Formula; Space group; System; Method; Remark; Result
Zr2CrAg; P4/mmm, tetragonal; -; MACE-MPA-0 (machine-learned potential); doubtful: it relaxed to a cell whose proportions differ from the given one's by over 8%; bulk modulus B 91 GPa
rock salt NiO; -; under biaxial strain of +1.6% in the (001) plane, other dimensions fixed; DFT (LDA); not the ground state; net spin moment 0.00 μ_B/atom